crystal; symmetry; method; elastic Debye temperature [K]
AsGaIn2N2; No. 44; PBE; 343.2
SeTe2Zn3; No. 156; r²SCAN; 243.0